Calculated properties

formula & space group & system & theory & remark & specific surface energy [J/m2] \\
\hline
In₂PAs & P3m1, No. 156 & (112̄0)-oriented surface, 8.4 Å thick & revPBE & doubtful: it includes the strain energy of another functional's geometry & 0.38 \\